| Compound | Space group | Theory | Mean Bader charge on copper atoms [e] | Mean Bader charge on platinum atoms [e] | Mean Bader charge on oxygen atoms [e] |
|---|---|---|---|---|---|
| Cu$_2$Pt$_3$O$_8$ | C2/m | r²SCAN+U | 1.24 | 1.61 | -0.91 |